DFT results

RbBeCl3 (C2/m, No. 12), Ba_Rb, 1 in 6
functional: r2SCAN
total spin moment ms of the cell: 1 μB
largest local spin magnetic moment μ_spin: 0.287 μB

Ge2As2Te5 (P-3m1), Ir substituting for Ge, 1 in 8
functional: rVV10
remark: doubtful
total spin moment ms of the cell: 0.481 μB
largest local spin magnetic moment μ_spin: 0.073 μB

magnesia, Ni_Mg, 1 in 27
functional: r2SCAN
total spin moment ms of the cell: 2 μB
largest local spin magnetic moment μ_spin: 1.666 μB

Fr2AgInCl6 (Fm-3m, No. 225), Mg_In, 1 in 4
functional: r2SCAN
remark: doubtful: the moment doesn't fit the electron count, so bands are partly filled on this k-mesh
total spin moment ms of the cell: 0.778 μB
largest local spin magnetic moment μ_spin: 0.090 μB